a-SiO<sub>2</sub> with OH coverage of 4.1 nm⁻², C atom (in a molecule with no bond to the surface; bonded to N and 2 C; C-N 1.37 Å, C-C 1.40 to 1.41 Å) of intact adsorbed benzotriazole, adsorbed at an areal density of 0.69/nm² by r2SCAN ΔSCF on r2SCAN+rVV10 geometries (remark: not checked against measurements; one small patch, and a learned potential made the glass; the surface is metastable, as it has a lower form) -> core-level C 1s binding-energy shift (relative to C bonded to N and 2 C in gaseous benzotriazole, 1.38, 1.40 and 1.41 Å from its heavy neighbours) -0.03 eV, initial-state part of the C 1s shift (relative to C bonded to N and 2 C in gaseous benzotriazole, 1.38, 1.40 and 1.41 Å from its heavy neighbours) 0.72 eV, final-state (screening) part of the C 1s shift (relative to C bonded to N and 2 C in gaseous benzotriazole, 1.38, 1.40 and 1.41 Å from its heavy neighbours) -0.75 eV
c-BAs, H<sub>i</sub>, charge -1, atom: B with 1 H at 1.20 Å and 3 As at 2.02 Å, 1.2 Å from the defect by PBEsol ΔSCF on r2SCAN geometries (remark: such values missed their lab check, which had only other elements) -> B 1s XPS chemical shift relative to the defect-free host -1.25 eV
low-density a-InGaZnO<sub>4</sub> model with ρ = 4.75 g·cm⁻³, O atom (of those within 4 Å) whose 1s level changes most at interstitial H (charge -1) by r2SCAN meta-GGA (remark: such values missed their lab check; a learned potential made the glass; some sites aren't minima in HSE06; some sites include a lasting rearrangement of the glass; most sites probably have a lower form) -> mean magnitude of the ¹⁷O quadrupolar coupling constant C_Q over 32 sites 4.13 MHz, minimum magnitude of the ¹⁷O quadrupolar coupling constant C_Q over 32 sites 1.79 MHz, highest absolute value of C_Q(¹⁷O) across 32 sites 6.14 MHz, 1σ dispersion in the magnitude of C_Q (e²qQ/h) for ¹⁷O over 32 sites 1.17 MHz, mean abs(C_Q) of ¹⁷O bonded to 2 Ga and 1 Zn (3 sites) 5.42 MHz, mean abs(C_Q) of ¹⁷O bonded to 2 In and 1 Ga (3 sites) 4.98 MHz
unimolecular decomposition MoO<sub>2</sub>ClBr⁻ → Cl + MoO<sub>2</sub>Br⁻ in vacuum by ωB97M-V//ωB97X-D3(BJ) (remark: not checked against measurements; a ground state's spin is unsure) -> energy of dissociation at 0 K 4.29 eV
Hf<sub>0.5</sub>Zr<sub>0.5</sub>O<sub>2</sub>:Al (6.25 cat%) in the monoclinic P21/c phase with compensating V_O on 1.56% of sites, in-plane lattice fixed to the polar phase's (001) plane at -1% biaxial strain, most stable orientation of this phase, one Hf<sub>15</sub>Zr<sub>15</sub>Al<sub>2</sub>O<sub>63</sub> special quasirandom structure by r2SCAN+rVV10 (remark: not checked against measurements) -> energy referenced to the polar Pca21 film -22.9 meV per formula unit
an O vacancy near the interface of amorphous HfO2 on amorphous In2O3, 2.6 Å into the amorphous In2O3 from interface 2, total charge +1, reaction: H in the O vacancy → the vacancy + H on a nearby anion by HISS (remark: one path at one site in one model; may include a change elsewhere in the stack; not checked against measurements) -> ΔE‡ (forward) 1.69 eV
the second transition state in the aqueous cleavage of the Si-O bond of Si(OSi(OH)3)2F-OSi(OH)3 (a cluster model of SiO2) by HF2⁻, 3 further explicit waters, etchant at 1 mol/L, associative path; at this point: H transfer by B3LYP-D4/C-PCM -> Si–O(leaving group) distance 1.883 Å, imaginary frequency magnitude 412 cm^-1
TiF<sub>4</sub> adsorbed on hydroxylated m-HfO<sub>2</sub>(-111), 2.3 terminal + 2.3 bridging OH nm⁻², 0.76 intact molecules per nm² by rev-vdW-DF2//r2SCAN+rVV10 (remark: not checked against measurements; distant slab atoms move, so it may depend on the cell's size) -> binding energy to the surface (negative if bound) -2.35 eV
IrSi thermal ALD (IrCl(CO)<sub>3</sub> → SiH<sub>4</sub> pulse sequence) on IrSi(011) (Si-terminated, b < a < c), doses: 10 Pa for 2 s then 100 Pa for 10 s, with 5 s purges by a mean-field microkinetic model on RPBE//rev-vdW-DF2 (worse than guessing on published processes) (remark: this model missed its lab check; growth from the precursor alone may be false; the model has no sink for the precursor's carbon, so any that stays limits growth; some by-products' volatility is assumed; unlimited, CVD-like growth from an endless supply of gas, off the film's composition; the amount may depend on the film's assumed reach) -> net Ir GPC at 400 °C 40 atoms/nm², net Si GPC at 400 °C 66 atoms/nm²
amorphous In-Ga-Zn-O (In:Ga:Zn = 1:4:1), Zn atom (neighbours O at 1.90, 1.92, 2.00 and 2.23 Å; H at 1.76 Å; nearest metal Zn at 2.82 Å; 1.76 Å from the defect) at interstitial H (charge 0; as H on metal; nearest metals Zn at 1.7 Å, Zn at 1.8 Å, Ga at 2.9 Å, Ga at 3.0 Å and In at 3.1 Å) by r2SCAN meta-GGA (remark: a learned potential made the glass; the structure isn't a minimum in HSE06; this form is never the stable one in HSE06) -> s-projected atomic spin population (PAW sphere) -0.010 electrons, α minus β p-electron population in the atom's PAW sphere 0.010 electrons, d component of the site-projected spin magnetisation (PAW sphere) 0.063 electrons
acac* + N<sub>2</sub>H<sub>4</sub>* → Hacac* + NH<sub>2</sub>NH* on Mo(110), Hacac: acetylacetone (enol), acac: acetylacetonate by optB88-vdW//rev-vdW-DF2 (remark: the same calculation in rev-vdW-DF2 missed its lab check; a lower minimum lies just before the saddle) -> barrier height from the separately adsorbed reactants 0.78 eV
gas-phase reaction Co(CH<sub>2</sub>CHCH<sub>2</sub>)(CO)<sub>3</sub> + CH<sub>3</sub>OH → Co(CH<sub>3</sub>O)(CO)<sub>3</sub> + CH<sub>3</sub>CHCH<sub>2</sub> by ωB97M-V//ωB97X-D3(BJ) -> Eckart tunneling correction factor at 100 °C for the highest transition state on the triplet path 2, Eckart tunneling correction factor at 200 °C for the highest transition state on the triplet path 1.5, Eckart tunneling correction factor at 300 °C for the highest transition state on the triplet path 1.3, Eckart tunneling correction factor at 400 °C for the highest transition state on the triplet path 1.2
A-La<sub>2</sub>O<sub>3</sub>, Na<sub>La</sub> by HSE06 hybrid DFT (remark: r2SCAN misplaces the host's 4f levels; the host's gap may be too narrow) -> (0/-2) level relative to the valence band maximum 1.38 eV, (0/-2) level's depth below the conduction band minimum 3.89 eV
gaseous Al(NMe2)3, name: tris(dimethylamido)aluminium by ωB97M-V//ωB97X-D3(BJ) (remark: not checked against measurements; the ion is at best metastable) -> adiabatic electron affinity (EA_a) -0.34 eV, vertical electron detachment energy of the anion 0.50 eV
AlN(0001), with NH2 on three in four of the top Al atoms and NH3 on the rest, surface N atom (bonded to 2 H and Al, and to B of the adsorbate; donating 2 H bonds to N; 0.1 Å above the adsorbate-free surface's top heavy atom) beside intact adsorbed BF3, coverage 1.00 per nm² by r2SCAN on r2SCAN+rVV10 geometries (remark: the slab has an unscreened polarization field) -> ground-state partial charge on N from Bader analysis -1.74 e, N Bader charge (core-hole state, incl. hole charge) -1.50 e
isolated neutral Sc–Sc atom pair, lowest-lying state found, unrestricted orbitals by scalar-relativistic r2SCAN -> number of excess majority-spin electrons at a distance of 0.5 Å 0.00, number of excess majority-spin electrons at a distance of 0.6 Å 0.00, number of excess majority-spin electrons at a distance of 0.7 Å 0.00, number of excess majority-spin electrons at a distance of 0.8 Å 2, number of excess majority-spin electrons at a distance of 1 Å 4, number of excess majority-spin electrons at a distance of 1.1 Å 4
interstitial Zn atom in amorphous SiOC with 9% C and no H, defect charge +2, energetically preferred site of each cell, arithmetic mean over cells by r2SCAN meta-GGA (remark: the glass is a bond-switching model) -> QTAIM charge of Zn 1.43 e, net spin magnetization 0 μB
Al,Ge-codoped polar orthorhombic (Pca2_1) HfO<sub>2</sub> with Al on 12.5% and Ge on 6.25% of the cation sites and compensating vacancies on 3.12% of the O sites, 0 GPa, one Hf<sub>26</sub>Al<sub>4</sub>Ge<sub>2</sub>O<sub>62</sub> quasirandom supercell, lowest of the unconstrained ferroelectric switching paths found, 32 formula units by r2SCAN+rVV10 (remark: not checked against measurements; the polar phase is strongly distorted) -> ΔE<sub>sw</sub> (switching barrier) 26.6 meV per formula unit
freestanding ZrO<sub>2</sub> membrane with (101) faces and 8 cation layers, derived from the polar oIII polymorph (Pca2_1), biaxially strained by -1.5%, positive and negative faces capped with OH⁻ and H⁺ respectively, 1 of each per 36 Å² cell, polar axis [001] by PBEsol on r2SCAN+rVV10 geometries (remark: not checked against measurements; sensitive to the arrangement of H) -> E<sub>vac</sub>(P+ face) − E<sub>vac</sub>(P− face) -0.05 eV
amorphous In-Ga-Zn-O (In:Ga:Zn = 2:1:2), Ga atom (bonded to 4 O; 3.56 Å from the defect) (the lower in coupling of 2 such) at an O vacancy holding one H (charge +1; as H on metal; the missing O was bonded to 1 In and 2 Ga; nearest metals Ga at 2.1 Å, Ga at 2.4 Å, In at 2.7 Å, Zn at 3.2 Å and Zn at 3.2 Å) by HSE06 on r2SCAN geometries (remark: such values missed their lab check; a learned potential made the glass) -> C_Q(⁷¹Ga) -19.4 MHz
bare Cu(111), reaction RuO4 → RuO4* (between the inhibitors) at a full inhibitor layer of trichloro(propyl)silane (bound by Si(nPr)Cl3 → SiC3H7Cl2* + Cl*; 2.0 per nm²), 1.48 nm² cell, gas at 10 Pa by transition-state theory on r2SCAN+rVV10 (remark: not checked against measurements; from a constrained structure, not a true saddle; the inhibitors move aside, over an unknown barrier; the top may be a constrained point on the way into the layer; with estimated vibrations) -> lg(A/s⁻¹) for the forward reaction of the adsorbed reactant, T = 250 °C 12.1, log10 of the rate constant from the adsorbed state in s⁻¹ at 250 °C 9.2
TaN in P-6m2, H migration by the interstitial mechanism, at the highest saddle for diffusion in three dimensions, H next to 1 N, host N displaced off the lattice sites by r2SCAN meta-GGA -> q<sub>Bader</sub>(H) 0.11 e, hydrogen atomic volume V from Bader partitioning 1.8 Å^3
diamond (C), Ni<sub>i</sub>, neutral charge state by HSE06 (partly with r2SCAN force constants) + T-matrix and Boltzmann transport (remark: the same calculation in r2SCAN missed its lab check; from a small supercell, whose images affect the defect strongly; rough, as an atom is too loosely held to be harmonic) -> lattice thermal conductivity at room temperature for a defect concentration of 1 × 10¹⁷ cm⁻³ 2580 W/(m K), κ<sub>ph</sub> (T = 300 K, n<sub>def</sub> = 1 × 10¹⁸ cm⁻³) 2370 W/(m K), κ<sub>ph</sub> (T = 300 K, n<sub>def</sub> = 1 × 10¹⁹ cm⁻³) 1500 W/(m K), lattice thermal conductivity κ<sub>L</sub> (300 K, 1e20 defects/cm³) 423 W/(m K)
gas-phase dissociative ionization e⁻ + SnH2(iPr) → SnH(iPr) + H⁺ + 2 e⁻ by CCSD(T)//ωB97X-D3(BJ) (remark: not checked against measurements) -> thermochemical threshold E<sub>th</sub>(0 K) 15.61 eV